solid Tm(C2H12B2N)3(thf) (C2H12B2N has SMILES [BH3-][N+]([BH3-])(C)C), molecular solid, P21/c, 4 f.u. per primitive cell by rev-vdW-DF2 → Tm-O bond length (avg.) 2.334 Å, Tm-B bond length (avg.) 2.799 Å, shortest nonbonded H...H distance between molecules 2.18 Å, shortest C···H contact between neighbouring molecules 2.81 Å, shortest B···H contact between neighbouring molecules 2.97 Å